{"formula": "CaSr5", "sg": "P4/mmm, No. 123", "xc": "r2SCAN-L", "density of states within about 0.2 eV of the Fermi level [states/eV per atom]": 1.509}
{"formula": "S", "sg": "C2/c, No. 15", "case": "biaxially strained by -0.75% in the (100) plane", "xc": "HSE06+D3", "longest distance from S to its first shell of neighbours [Å]": 2.055, "strain normal to the (100) plane [%]": 0.408}
{"formula": "dry ice (CO2)", "xc": "BEEF-vdW", "shear modulus (Hill average) [GPa]": 4.27, "Young's modulus (Hill average) [GPa]": 11.18, "elastic constant C11 [GPa]": 13.55, "elastic constant C12 [GPa]": 7.83, "elastic constant C44 [GPa]": 5.59, "measured": "Young's modulus = 13.12 GPa (solid, 80 K)"}
{"formula": "Au5Pt", "sg": "C2/m, No. 12", "xc": "SevenNet-0 (machine-learned potential)", "volume [Å³/atom]": 17.6}
{"formula": "ScNa2SbSe4", "sg": "P2/m, No. 10", "xc": "PBEsol", "remark": "doubtful", "mean electron effective mass [m_e]": 0.21}
{"formula": "Hf2IrRhMn2Ga2", "sg": "P-4m2", "xc": "PBEsol", "formation energy [eV/atom]": -0.48}
{"formula": "Sn2MnSe3S3", "sg": "Cm", "case": "+1.5% biaxial strain in the (001) plane, other dimensions held", "xc": "HISS", "theoretical band gap [eV]": 0.20}
{"formula": "BiAgPdBaSb", "sg": "Pma2, No. 28", "xc": "PBEsol", "volume [Å³/atom]": 25.8}